Simulation summary

compound  system  functional  remark  O-O distance at the transition state (a bond that the reaction breaks) [Å]  lower bound on the transition state's imaginary frequency [cm-1]
Si(100)-(2×1), with one H on each dimer atom  etch step H2O2(g) → H2O (near the surface, with no covalent bond to it) + O (on the site's own Si and its neighbour Si), with the surface's Si-Si (the named bond) parted (the first reaction of H2O2 near the Si-Si dimer bond of (*Si)2(*SiH)Si(OH)), 1.18 nm² cell  r2SCAN+rVV10  -  1.68  352
free sheet of graphene  etch step O3(g) → O (on 2 C) + O2 (near the surface, with no covalent bond to it) (O3 breaking its O-O bond), lateral cell area of 1.30 nm²  r2SCAN+rVV10  its electronic state is in doubt  1.49  393